First-principles data

Formula & Functional & Remark & Reaction energy (each species adsorbed separately) [eV] \\
\hline
the reaction Al(CH3CH(CH2)CH3)* → Al* + CH3CH(CH2)CH3* on Al-terminated θ-CuAl2(001) & RPBE//rev-vdW-DF2 & this method puts whole depositions too far uphill & -0.14 \\